[r2SCAN] ZnO (P63mc), Cu on Zn's site at the threading mixed (a+c) dislocation, Burgers vector 1/3⟨11-23⟩, line along [0001], glide plane (1-100), lowest core structure found, one defect per 10.4 Å of line: distance from Cu to its nearest atom (at the core, charge 0) = 1.84 Å, Löwdin charge of Cu (at the core, charge 0) = 1.08 e, Hirshfeld moment of Cu (at the core, charge 0) = 0.58 μB, distance of its best site from the core's centre (charge 0) = 3.5 Å, excess Voronoi volume of its best site in the clean core (charge 0) = 5.8 %
[r2SCAN] GaAs (F-43m), interstitial Cu at the perfect screw dislocation, Burgers vector 1/2⟨110⟩, line along ⟨110⟩, core structure: glide set, reconstructed with a double period, one defect per 16.0 Å of line: distance from Cu to its nearest atom (in the bulk, charge +1) = 2.50 Å, Löwdin charge of Cu (in the bulk, charge +1) = 0.84 e
[r2SCAN] InP (indium phosphide) (No. 216), Cu substituting for In at the In core of a 30° Shockley partial, Burgers vector 1/6⟨112⟩, line along ⟨110⟩, glide plane (111), core structure: glide set, with its core atoms paired along the line, one defect per 16.7 Å of line: distance from Cu to its nearest atom (in the bulk, charge -2) = 2.31 Å, Löwdin charge of Cu (in the bulk, charge -2) = 0.76 e